DFT results

compound & method & remark & thermochemical threshold E$_{th}$(0 K) [eV] \\
\hline
gas-phase dissociative electron attachment e⁻ + SeHMe → SeMe + H⁻ & CCSD(T)//ωB97X-D3(BJ) & not checked against measurements & 2.46 \\